Computed values

Task: estimate the HSE06 result for ZnV₄Se₈ [F4̄3m, No. 216].
Answer: computed smallest direct gap 1.19 eV